Task: estimate the rev-vdW-DF2//r2SCAN+rVV10 result for butanal adsorbed on Si(100)-(2×1), with one Cl on each dimer atom (non-dissociative adsorption, θ = 0.85 nm⁻²) (remark: not checked against measurements; at best metastable, as a reacted form is lower in r2SCAN+rVV10).
Answer: adsorption energy (negative if bound) -0.28 eV

Task: estimate the rev-vdW-DF2//r2SCAN+rVV10 result for the HfI4 adsorption complex on OH-covered amorphous Al2O3, with 7.2 OH groups/nm² (non-dissociative adsorption, θ = 0.90 nm⁻²) (remark: not checked against measurements; one small patch, and a learned potential made the glass; the surface is metastable, as it has a lower form; a bond of the surface opens).
Answer: adsorption energy (negative if bound) -1.84 eV

Q: What does rev-vdW-DF2//r2SCAN+rVV10 give for SiH(NMe2)3 adsorbed on fluorinated monoclinic ZrO2(-111), with 18.0 F per nm² (non-dissociative adsorption, θ = 0.75 nm⁻²) (remark: not checked against measurements; the surface is metastable, as it has a lower form)?
A: The adsorption energy (negative if bound) is -0.71 eV.

Q: What does ωB97M-V//r2SCAN+rVV10 give for SiCl4 on the fluorinated (001) surface of monoclinic HfO2 carrying 7.6 bridging F atoms per nm² (non-dissociative adsorption, θ = 0.95 nm⁻²) (remark: not checked against measurements; one of several forms of this termination; the surface is metastable, as it has a lower form; at best metastable, as a reacted form is lower in r2SCAN+rVV10)?
A: The adsorption energy (negative if bound) is -0.61 eV.

Task: estimate the rev-vdW-DF2//r2SCAN+rVV10 result for benzene adsorbed on α-cristobalite SiO2(101) with 4.9 single silanols per nm² (non-dissociative adsorption, θ = 0.61 nm⁻²) (remark: the same calculation in r2SCAN+rVV10 missed its lab check).
Answer: adsorption energy (negative if bound) -0.47 eV

Task: estimate the vdW-DF2 result for atomic fluorine adsorbed on the clean (0001) facet of Ti (surface concentration 0.84E14 cm-2) (remark: the same calculation in r2SCAN+rVV10 missed its lab check).
Answer: adsorption energy (negative if bound) -6.55 eV and adsorption energy (against half a free F2 molecule) -5.64 eV

Q: What does optB88-vdW//rev-vdW-DF2 give for CH3NCCH2 on Al-terminated RuAl(100) (remark: the same calculation in rev-vdW-DF2 missed its lab check)?
A: The adsorption energy (negative if bound) is -2.58 eV and the formation energy (against CH4(g), NH3(g) and H2(g)) is 2.45 eV.

Task: estimate the rev-vdW-DF2 result for pyrrolidine adsorbed on bare Cu(111) (non-dissociative adsorption, θ = 1.14 nm⁻²) (remark: the same calculation in r2SCAN+rVV10 missed its lab check).
Answer: adsorption energy (negative if bound) -1.04 eV

Task: estimate the optB88-vdW//rev-vdW-DF2 result for CH3CH2OH on Mo(110) with 10.7 preadsorbed F atoms per nm² (surface cell area 1.12 nm²) (remark: the same calculation in rev-vdW-DF2 missed its lab check on clean surfaces; the layer has a lower arrangement that the search missed).
Answer: adsorption energy (negative if bound) -1.37 eV and change in adsorption energy from the clean surface (positive if weaker) -0.41 eV

Task: estimate the vdW-DF2 result for HfCp2Me2 adsorbed on bare TiN(100) (non-dissociative adsorption, θ = 0.86 nm⁻²) (remark: the same calculation in r2SCAN+rVV10 missed its lab check).
Answer: adsorption energy (negative if bound) -0.67 eV

Q: What does RPBE-D3//r2SCAN+rVV10 give for CoCp2 adsorbed on bare anatase TiO2(101) (coverage 0.86 per nm², intact) (remark: not checked against measurements; the gap nearly closes, so it's sensitive to the cell and method)?
A: The adsorption energy (negative if bound) is -1.34 eV.

Task: estimate the r2SCAN+rVV10 result for H2O/β-Si3N4(0001) with 6.0 nm⁻² Si–H and 6.0 nm⁻² NH (non-dissociative adsorption, θ = 0.67 nm⁻²) (remark: not checked against measurements).
Answer: adsorption energy (negative if bound) -0.40 eV

Q: What does ωB97M-V//r2SCAN+rVV10 give for Hf(MeCp)2Me(OMe) adsorbed on Si0.5Ge0.5(100)-(2×1), with one H on each dimer atom (coverage 0.41 per nm², intact) (remark: not checked against measurements; one random arrangement of the alloy)?
A: The adsorption energy (negative if bound) is -0.82 eV.

Q: What does optB88-vdW//rev-vdW-DF2 give for Ru(EtCp)2 adsorbed on Ru(0001) (remark: the same calculation in rev-vdW-DF2 missed its lab check)?
A: The adsorption energy (negative if bound) is -1.45 eV and the formation energy (against Ru(s), CH4(g) and H2(g)) is 12.66 eV.

Task: estimate the optB88-vdW//rev-vdW-DF2 result for CpH adsorbed on Al/Rh-terminated RhAl(110) (remark: the same calculation in rev-vdW-DF2 missed its lab check).
Answer: adsorption energy (negative if bound) -1.51 eV and formation energy (against CH4(g) and H2(g)) 4.46 eV

Q: What does rev-vdW-DF2 give for CF2(ads) on clean Ir(111) (non-dissociative adsorption, θ = 0.98 nm⁻²) (remark: the same calculation in r2SCAN+rVV10 missed its lab check)?
A: The adsorption energy (negative if bound) is -2.67 eV.

Q: What does r2SCAN+rVV10//rev-vdW-DF2 give for Al(C2H5)Cl2 adsorbed on Al-terminated γ-TiAl(110) (remark: the same calculation in rev-vdW-DF2 missed its lab check; the slab's lower magnetic state isn't used)?
A: The adsorption energy (negative if bound) is -1.94 eV and the formation energy (against Al(s), CH4(g), HCl(g) and H2(g)) is -2.60 eV.

Q: What does ωB97M-V//r2SCAN+rVV10 give for HfCl4 adsorbed on GaAs(100)-(2×2), ending in As-S pairs (non-dissociative adsorption, θ = 0.78 nm⁻²) (remark: not checked against measurements)?
A: The adsorption energy (negative if bound) is -1.06 eV.

Task: estimate the HSE06-D3//r2SCAN+rVV10 result for RuCp2 adsorbed on diamond(100)-(2×1), with one H on each dimer atom (non-dissociative adsorption, θ = 0.99 nm⁻²) (remark: not checked against measurements).
Answer: adsorption energy (negative if bound) -0.50 eV

Task: estimate the rev-vdW-DF2 result for SiCl2 adsorbate on a clean CoSi2(111) substrate ending in a Si/Co/Si trilayer (non-dissociative adsorption, θ = 0.91 nm⁻²) (remark: not checked against measurements).
Answer: adsorption energy (negative if bound) -2.42 eV